{"compound": "monoclinic GaAl2Cr6C3", "space_group": "#12", "method": "r2SCAN", "remark": "doubtful", "energy relative to the composition-weighted average of Cr2AlC and Cr2GaC in their R-3m forms [meV/atom]": 11.87}